When HfTi2Ir2PdZnIn2 (Amm2, No. 38) is calculated with r2SCAN meta-GGA, the mean interatomic distance between hafnium and its 13 nearest neighbouring atoms is 2.984 Å.